Simulation summary

compound & symmetry & functional & average spin moment per Tc atom including induced moments [Bohr magnetons] \\
\hline
Na₂TcF₆ & P3̄m1 & r²SCAN & 3 \\